Calculated properties

HfIrSn (space group P-62m), (10-11) surface
functional: r2SCAN
surface formation energy: 1.5 J m⁻²

Sr4Mn3O10 (space group Cmce), (111) surface
functional: r²SCAN+U
surface formation energy: 1.1 J m⁻²

(110)-oriented MnB surface (space group I4₁/amd)
functional: r2SCAN
surface formation energy: 2.5 J m⁻²

(001)-oriented SnRbF₃ surface (space group Pnma)
functional: r2SCAN
surface formation energy: 0.1 J m⁻²